According to r2SCAN meta-GGA, an arsenic atom occupying an oxygen lattice site in low quartz (SiO$_{2}$) (net spin 1 μB at charge +2 and 0 μB at charge +1, in a metastable form at charge +2) (remark: the spin is unsure; a lower state was found; this method missed its lab check) has an E(2+/1+) - E$_{VBM}$ of 0.18 eV and an E$_{CBM}$ - E(2+/1+) of 6.43 eV.